Computed values

orthorhombic intermetallic ScCuAl2 [No. 63] was studied in r²SCAN, where its colour parameter L* equals 80, its colour parameter a* equals 1, its CIELAB b* (+ yellow, − blue) equals 3 and its C*ab equals 3.
Within r²SCAN, orthorhombic intermetallic La2PtSn4 [No. 38] is found to have a colour parameter L* of 77, a colour parameter a* of 1, a CIELAB b* (+ yellow, − blue) of 5 and a C*ab of 5.
YPt2GaGe [P4/nmm] was studied in r²SCAN, where its colour parameter L* equals 80, its colour parameter a* equals 0.00, its CIELAB b* (+ yellow, − blue) equals 16 and its C*ab equals 16.
Li2NiSi3 [P63/mmc] was studied in r²SCAN, where its colour parameter L* equals 81, its colour parameter a* equals 2, its CIELAB b* (+ yellow, − blue) equals 2 and its C*ab equals 3.